Calculated properties

HSE06 hybrid DFT predicts that BCuSTe (Cc) has a lattice thermal conductivity along a at 300 K by the Boltzmann equation in HSE06 of 6.51 W/(m K), a lattice thermal conductivity along b at 300 K by the Boltzmann equation in HSE06 of 5.45 W/(m K), a lattice thermal conductivity along c at 300 K by the Boltzmann equation in HSE06 of 7.45 W/(m K), a free path beyond which half of the heat is carried at 300 K by the Boltzmann equation in HSE06 of 129.9 nm, a mean lattice thermal conductivity with one isotope of each element at 300 K by the Boltzmann equation in HSE06 of 6.55 W/(m K) and a share of the heat-carrying phonons' scattering that is by four-phonon collisions at 300 K by the Boltzmann equation in HSE06 of 6.2 %.